DFT results

Task: estimate the PBEsol ΔSCF on r2SCAN+rVV10 geometries result for a surface Ir atom (bonded to 9 Ir, and to 2 C of the adsorbate; 1.1 Å below the adsorbate-free surface's top heavy atom; one of 2 alike) beside intact adsorbed aniline on Ir(111) surface with a 1/4 ML (2×2) oxygen overlayer in fcc hollow sites (coverage 0.98 per nm²) (remark: its lab check passed, but had no case like this; a bond of the surface opens).
Answer: Ir 4f7/2 core-level binding energy (CLBE, Fermi-level reference, aligned to one measured peak) 60.73 eV and Ir 4f7/2 binding energy shift relative to the substrate peak -0.08 eV